Simulation summary

r2SCAN meta-GGA gives interstitial F in Mo2C [Pbcn] (another low site, F next to 6 Mo and 5 C, 1.87 Å from the nearest ideal Mo site) (remark: not checked against measurements) a relative energy (above r2SCAN's most stable site, which has F next to 3 Mo and 1 C; without zero-point energy) of 0.12 eV.

RPBE on rescaled r²SCAN geometries gives the oxygen interstitial in vanadium disilicide (VSi2) [P6_222] (another low-energy site, O with 2 Si and 2 V neighbors, 1.66 Å from the nearest ideal Si lattice position) (remark: not checked against measurements) a relative energy (above r2SCAN's most stable site, which has O next to 2 Si and 2 V; without zero-point energy) of 0.06 eV.